a shorted capacitor of tetragonal (P4mm) BaTiO3 (001) between RuO2-ended SrRuO3(001) electrodes, 17 cation planes thick, ending in BaO, at -2% biaxial strain, cubic perovskite SrRuO3 strained to fit the film, abrupt single-domain model by PBEsol on r2SCAN+rVV10 geometries (remark: not checked against measurements; sensitive to spin; carriers spilled into the film in r2SCAN+rVV10, so barriers and fields reflect a pinned band edge, not the interface) => internal electric field along the film normal (positive along the polarization) -3.5 MV/cm
short-circuited SrRuO$_{3}$/PbTiO$_{3}$/SrRuO$_{3}$ (001) capacitor with a tetragonal P4mm film and SrO-terminated electrodes, 13 cation planes thick, ending in TiO2, cubic perovskite SrRuO3 strained to fit the film, abrupt single-domain model, polarity named as it started by r2SCAN+rVV10 (remark: not checked against measurements; the film lost most of its polarization as it relaxed; sensitive to spin) => internal electric field along the film normal (positive along the polarization) -2.3 MV/cm
polar Pca2_1 Hf$_{0.5}$Zr$_{0.5}$O$_{2}$(001) slab between the (110) faces of two molybdenum electrodes shorted together, ordered-alloy slab of 8 cation planes, bcc Mo strained to fit the slab, abrupt single-domain approximation, all terminating cations at the upper interface exchanged for La with 1/2 O taken out there for each, downward polarization with respect to cubic fluorite by r2SCAN+rVV10 (remark: not checked against measurements) => internal electric field along the film normal (positive along the polarization) -4.5 MV/cm
short-circuited V(001)/PbTiO$_{3}$(001)/V(001) capacitor with a tetragonal P4mm film, 16 cation planes thick, ending in TiO2 below and PbO above, bcc V strained to fit the film, abrupt single-domain model, polarized away from the top interface by r2SCAN+rVV10 (remark: not checked against measurements; the electrode is strained by up to 7.9%; sensitive to the k-mesh; carriers spilled into the film in r2SCAN+rVV10, so barriers and fields reflect a pinned band edge, not the interface) => internal electric field along the film normal (positive along the polarization) -0.9 MV/cm
WZ Al$_{0.75}$Sc$_{0.25}$N(0001) between Zr-terminated ZrB$_{2}$(0001) plates with no voltage across them, 8 cation layers thick, ordered alloy with zigzag minority-cation chains, AlB$_{2}$-type ZrB$_{2}$ strained to match the film, abrupt interfaces, single domain by TASK on r2SCAN+rVV10 geometries (remark: not checked against measurements; carriers spilled into the film in r2SCAN+rVV10, so barriers and fields reflect a pinned band edge, not the interface) => internal electric field along the film normal (positive along the polarization) 12.5 MV/cm
polar Pca2_1 Hf$_{0.5}$Zr$_{0.5}$O$_{2}$(111) slab between the (0001) faces of two ruthenium electrodes shorted together, 6 cation planes thick, ordered alloy, hcp Ru strained to fit the film, abrupt single-domain model, polarization counted from cubic fluorite, with Al in place of all the outermost cations and 1/2 O removed for each outermost cation at its top interface, polarized away from the top interface by PBEsol on r2SCAN+rVV10 geometries (remark: not checked against measurements) => internal electric field along the film normal (positive along the polarization) 0.2 MV/cm
a shorted capacitor of tetragonal (P4mm) KNbO3 (001) between Pd(001) electrodes, 16 cation planes thick, ending in NbO2 below and KO above, fcc Pd strained to fit the film, abrupt single-domain model, polarized toward the top interface, reached by spontaneous reversal from the opposite polarity by LDA on r2SCAN+rVV10 geometries (remark: not checked against measurements; carriers spilled into the film in r2SCAN+rVV10, so barriers and fields reflect a pinned band edge, not the interface) => internal electric field along the film normal (positive along the polarization) 1.4 MV/cm
polar Pca2_1 Hf$_{0.5}$Zr$_{0.5}$O$_{2}$(001) slab between the (0001) faces of two rhenium electrodes shorted together, ordered alloy, 8 cation layers thick, Re (hcp) strained to the film's in-plane lattice, single-domain state, abrupt interfaces, polarization zero at cubic fluorite by TASK on r2SCAN+rVV10 geometries (remark: not checked against measurements; the electrode is strained by up to 5.5%) => internal electric field along the film normal (positive along the polarization) 3.8 MV/cm
a shorted capacitor of polar (Pca21) Hf0.5Zr0.5O2 (001) between Si-ended CoSi2(001) electrodes, 8 cation planes thick, ordered alloy, fluorite-type CoSi2 strained to fit the film, abrupt single-domain model, polarization counted from cubic fluorite by TASK on r2SCAN+rVV10 geometries (remark: not checked against measurements; the electrode is strained by up to 5.1%) => internal electric field along the film normal (positive along the polarization) -0.4 MV/cm
metal–ferroelectric–metal stack (P4mm PbTiO$_{3}$ (001) film, TiN (001) electrodes, short-circuited), 17 cation planes thick, ending in PbO, rock-salt TiN strained to fit the film, abrupt single-domain model by PBEsol on r2SCAN+rVV10 geometries (remark: not checked against measurements; the electrode is strained by up to 8.1%; carriers spilled into the film in r2SCAN+rVV10, so barriers and fields reflect a pinned band edge, not the interface) => internal electric field along the film normal (positive along the polarization) 0.2 MV/cm
a shorted capacitor of wurtzite Al0.75Y0.25N (0001) between Nb-ended NbN(111) electrodes, 8 cation planes thick, ordered alloy with zigzag chains of the rarer cation, rock-salt NbN strained to fit the film, abrupt single-domain model by TASK on r2SCAN+rVV10 geometries (remark: not checked against measurements; the electrode is strained by up to 7.4%; an electrode reconstructed) => internal electric field along the film normal (positive along the polarization) 1.7 MV/cm
a shorted capacitor of polar (Pca21) ZrO2 (001) between Co-ended CoSi2(001) electrodes, 8 cation planes thick, fluorite-type CoSi2 strained to fit the film, abrupt single-domain model, polarization counted from cubic fluorite by self-consistent HSE06 on r2SCAN+rVV10 geometries (remark: not checked against measurements; a hybrid is unreliable in the metal) => internal electric field along the film normal (positive along the polarization) 7.3 MV/cm
short-circuited SrMoO$_{3}$/BaTiO$_{3}$/SrMoO$_{3}$ (001) capacitor with a tetragonal P4mm film and SrO-terminated electrodes, t$_{FE}$ = 17 cation layers, TiO$_{2}$-terminated, cubic perovskite SrMoO$_{3}$ strained to the FE lattice, sharp interfaces, single domain by TASK on r2SCAN+rVV10 geometries (remark: not checked against measurements; carriers spilled into the film in r2SCAN+rVV10, so barriers and fields reflect a pinned band edge, not the interface) => internal electric field along the film normal (positive along the polarization) -1.8 MV/cm
Pca2_1-phase Hf$_{0.5}$Zr$_{0.5}$O$_{2}$(001) slab between two TaN(001) contacts held at the same potential, t$_{FE}$ = 8 cation layers, ordered cations, B1-TaN strained to the FE lattice, abrupt monodomain model, P vs. cubic fluorite by r2SCAN+rVV10 (remark: not checked against measurements; the electrode is strained by up to 6.9%) => internal electric field along the film normal (positive along the polarization) -2.0 MV/cm
short-circuited Pt(111)/wurtzite Al$_{0.67}$Sc$_{0.33}$N(0001)/Pt(111) capacitor, 8 cation planes thick, ordered alloy with zigzag chains of the rarer cation, fcc Pt strained to fit the film, abrupt single-domain model, with 2/3 N added for each outermost cation at its top interface, polarized away from the top interface by RPBE on r2SCAN+rVV10 geometries (remark: not checked against measurements; an electrode reconstructed) => internal electric field along the film normal (positive along the polarization) -1.1 MV/cm
a shorted capacitor of polar (Pca21) Hf0.5Zr0.5O2 (001) between Cu(110) electrodes, 8 cation planes thick, ordered alloy, fcc Cu strained to fit the film, abrupt single-domain model, polarization counted from cubic fluorite by r2SCAN+rVV10 (remark: not checked against measurements) => internal electric field along the film normal (positive along the polarization) 0.8 MV/cm